First-principles data

- trigonal MnS₂ (manganese disulphide) [#164], 2D slab, 2L: LDA (VWN) density of states within about 0.2 eV of the Fermi level 0.421 states/eV per atom, spin polarisation near the Fermi level -17.35 %, largest spin moment on one atom 2.793 μB